Calculated properties

Task: estimate the M06-SX result for In2Al4As5Sb (P3m1).
Answer: computed smallest direct gap 1.214 eV

Q: What does r²SCAN give for tetragonal YbFCl (P4/nmm) (at 12 GPa)?
A: The onset of the high-absorption region (α ≥ 10/μm) is 8.309 eV, the reflectance R at λ = 589 nm is 8.922 %, the index of refraction n for 589 nm light is 1.852, the optical extinction coefficient at a wavelength of 589 nm is 0.000, the index of refraction n for 193 nm light is 2.108 and the optical extinction coefficient at a wavelength of 193 nm is 0.002.

Q: What does DD-r2SCANH give for orthorhombic Ag₂SiS₃ (Cmc2₁)?
A: The computed smallest direct gap is 3.138 eV.

Task: estimate the GGA-PBEsol result for tetragonal Sr₂NiO₂Cl₂ (I4/mmm) (spins ferromagnetic).
Answer: density of electronic states g(E) within roughly 0.4 eV on either side of the Fermi level 0.415 states/eV per atom, spin polarization around the Fermi energy -46.41 % and highest spin magnetic moment among all atomic sites 0.519 μ_B